DFT results

atomic Br adsorbed on Ru(0001), with a quarter layer of O in hcp hollows (2×2) (coverage 0.99 per nm²) was studied in vdW-DF2 (remark: not checked against measurements), where its adsorption energy (negative if bound) equals -2.57 eV and its Ead referenced to 0.5 Br₂ equals -1.52 eV.

Ni₃SrGe₂ (space group P6₃/mmc) was studied in r²SCAN (remark: not checked against measurements), where its product of bulk resistivity and electron mean free path for current along a, with constant mean free path equals 9.14 ×10⁻¹⁶ Ω m², its (ρ₀λ)_c, constant mean free path equals 128 ×10⁻¹⁶ Ω m² and its orientation-averaged ρ₀λ figure of merit in the constant-mean-free-path approximation equals 13.2 ×10⁻¹⁶ Ω m².